{"compound": "the reaction COOH* → CO2* + H* on Rh(111)", "method": "rev-vdW-DF2", "remark": "not checked against measurements", "energy of reaction with all species adsorbed separately [eV]": 0.13}
{"compound": "reaction TiBr4* + SiCl3* → TiBr3* + SiBrCl3* on Si-terminated C49-TiSi2(021) (axes a < c < b)", "method": "rev-vdW-DF2", "remark": "this method puts whole depositions too far uphill; the surface itself rearranges", "energy of reaction with all species adsorbed separately [eV]": -0.23}
{"compound": "otherwise clean Si(001)-2×1, with its top three layers of Ge", "system": "reaction Cl* + H* → HCl(g) (recombinative desorption) at neighbouring atoms of two dimers in one row (Ge-Cl and Ge-H), 2.36 nm² cell", "method": "HSE06-D3(BJ)//r2SCAN+rVV10", "remark": "not checked against measurements; a state with two lone dangling bonds may have a lower, spin-polarized form", "reaction energy with products at infinite separation [eV]": 1.66, "reaction energy to the adsorbed products, before desorption [eV]": 1.23, "E_des of the gaseous product [eV]": 0.43}
{"compound": "a-SiC:H with 42 at.% H (modeled as Si40C44H60)", "system": "reaction Si-H + HF → Si-F + H2 of one molecule with one Si-H bond, at one 1.49 Å bond picked for a low transition state, with the attacked Si bonded to H at 1.49, C at 1.86, C at 1.90 and C at 1.92 Å, and the leaving H to 1 Si", "method": "PBE0-D3(BJ) on r2SCAN+rVV10 geometries", "remark": "the same calculation in r2SCAN+rVV10 missed its lab check on reaction energies; the glass is a bond-switching model", "ΔE_rxn (vs. free molecule + empty glass, by-product removed to the gas phase, negative = favourable) [eV]": -1.25}
{"compound": "reaction Al(N(CH3)2)2(EtCp)* → Al(N(CH3)2)(EtCp)* + N(CH3)2* on Al/Ir-terminated IrAl(110)", "method": "r2SCAN+rVV10//rev-vdW-DF2", "remark": "this method puts whole depositions too far uphill", "energy of reaction with all species adsorbed separately [eV]": -0.01}
{"compound": "bromine-assisted abstraction BH3* + Br* → BH2* + HBr* on Mo(110) precovered with 6.2 Br per nm²", "system": "1.12 nm² cell", "method": "optB88-vdW//rev-vdW-DF2", "remark": "not checked against measurements", "energy of reaction with all species adsorbed separately [eV]": 1.94}
{"compound": "sp²-hybridized amorphous BN", "system": "reaction B-N + HF → B-F + H-N of one molecule with one B-N bond, lowest found in a search over such bonds", "method": "PBE0-D3(BJ) on r2SCAN+rVV10 geometries", "remark": "the same calculation in r2SCAN+rVV10 missed its lab check on reaction energies; the glass is a bond-switching model", "ΔE_rxn (vs. free molecule + empty glass, negative = favourable) [eV]": -3.72}
{"compound": "adsorbate-free amorphous Al2O3", "system": "reaction Hf(NEtMe)4 → Hf(NEtMe)3* + NEtMe* (Hf(NEtMe)4 = tetrakis(ethylmethylamido)hafnium), 1.11 nm² cell", "method": "optB88-vdW//r2SCAN+rVV10", "remark": "not checked against measurements; one patch of a glass that a learned potential made", "reaction energy before product desorption, relative to the separated reactants [eV]": -3.50}
{"compound": "the reaction Ru(acac)* + O* → Ru* + CH3C(O)2CHC(CH3)O* on Ru(10-15)", "system": "acac: acetylacetonate", "method": "rev-vdW-DF2", "remark": "this method puts whole depositions too far uphill", "energy of reaction with all species adsorbed separately [eV]": 0.81}
{"compound": "dissociation of HCN* into CN* and H* on Si-terminated hexagonal MoSi2(10-11)", "method": "optB88-vdW//rev-vdW-DF2", "remark": "not checked against measurements; the surface itself rearranges", "energy of reaction with all species adsorbed separately [eV]": 0.29}
{"compound": "(0001) surface of wurtzite CoO bearing 5.7 bridging OH groups per square nanometre, representing cobalt native oxide", "system": "reaction HfCl4 → HfCl3* + Cl* at a full inhibitor layer of acetic acid (bound by AcOH + OH* → C2H3O2* + H2O; 5.7 per nm²), 1.40 nm² cell", "method": "HSE06-D3(BJ)//r2SCAN+rVV10", "remark": "not checked against measurements; in the adsorbed product the ligand only bridges to the surface", "reaction energy before product desorption, relative to the separated reactants [eV]": 0.30}
{"compound": "SiBrCH3* dissociation to CH3* + SiBr* on TaSi2(10-12)-Si", "method": "r2SCAN+rVV10//rev-vdW-DF2", "remark": "not checked against measurements", "energy of reaction with all species adsorbed separately [eV]": -0.44}